Computed values

formula & space group & functional & remark & result \\
\hline
Al8GaAu4Sr & P4mm & r²SCAN & metallic, and in good metals electrons carry most of the heat & ratio of bulk to shear moduli (K/G) 2.25; longitudinal acoustic velocity 4.68 km/s; vt 2.47 km/s; mean sound velocity vm 2.76 km/s; Debye temperature TD 308 K; lower limit of lattice thermal conductivity 0.75 W/m-K \\
LaRhAs & P-6m2 & r²SCAN & - & La-site Vzz -5.35 ×10²¹ V/m²; asymmetry parameter η of the La EFG tensor 0.00; La quadrupolar coupling constant CQ (absolute value) 26.6 MHz; highest-frequency La NQR line 5.71 MHz; Rh-site Vzz 11.4 ×10²¹ V/m²; asymmetry parameter η of the Rh EFG tensor 0.00 \\